- HgZnGeS4 in I-4: r2SCAN with independent particles and HSE06's gap ion-clamped dielectric constant within the independent-particle approximation (IPA) 5.86, V-number 10.5, polarization anisotropy of the absorption onset 0.06 eV, maximum theoretical power conversion efficiency (PCE) of a solar absorber layer 500 nm thick 6.6 %, optical absorption coefficient α at 589 nm 0.00 per μm
- NaInS2 in R-3m: r2SCAN+rVV10 with independent particles and r2SCAN+rVV10's gap ion-clamped dielectric constant within the independent-particle approximation (IPA) 5.88, polarization anisotropy of the absorption onset 0.14 eV